r²SCAN+rVV10 predicts that the Cu-Ag-Ga compound Cu4AgGa in Cmmm has a density of states within about 0.2 eV of the Fermi level of 0.283 states/eV per atom.
hybrid DFT (HSE06) gives orthorhombic KAlO2 (remark: doubtful) a hole mass (harmonic mean over directions) of 3.765 m_e.